Simulation summary

r2SCAN+rVV10 gives Bi₄Pd₃CaSr₂ in P4̄m2, tetragonal a nearest neighbours (Pd–Bi) of 2.72 Å, a nearest neighbours (Ca–Bi) of 3.03 Å and a nearest neighbours (Sr–Bi) of 3.57 Å. DFT (r2SCAN) gives TiTa in P21/m a nearest neighbours (Ti–Ti) of 2.69 Å and a nearest neighbours (Ti–Ta) of 2.72 Å. DFT (r2SCAN) predicts that Sr4Pd3Ag in Pmm2 has a nearest neighbours (Pd–Ag) of 2.79 Å, a nearest neighbours (Pd–Pd) of 2.83 Å, a nearest neighbours (Sr–Pd) of 3.16 Å and a nearest neighbours (Sr–Ag) of 3.25 Å. DFT (r2SCAN) gives ReHfSi in P6̄2m, hexagonal a nearest neighbours (Re–Si) of 2.45 Å and a nearest neighbours (Hf–Si) of 2.71 Å.